Crystal	Symmetry	Functional	Volume [Å³ per atom]
Mg2WTeO8	No. 3	GGA-PBEsol	11.0